Calculations on CoGeLaSi₂ (I4mm, No. 107) with r2SCAN yield a shear modulus G of 69.5 GPa, a Young's modulus E of 173 GPa, a negative ratio of transverse to axial strain of 0.25, a crystal density of 6.26 g cm⁻³, an incompressibility K of 114 GPa and an AU of 0.02.